formula  symmetry  theory  result
cubic Ga₄Ir₄Sr₃  I-43m  r2SCAN  averaged Sr self-IFC 69 N/m; averaged Ir self-IFC 184 N/m; averaged Ga self-IFC 132 N/m
tetragonal AgCaTeF  P4/nmm  r2SCAN  averaged Ag self-IFC 46 N/m; averaged Ca self-IFC 71 N/m; averaged Te self-IFC 84 N/m; averaged F self-IFC 63 N/m